Compound	Case	Functional	Substitution energy [eV]
MoSi2-type AlAu2	Li_Al defect, 1/9 substitution	r2SCAN	-0.63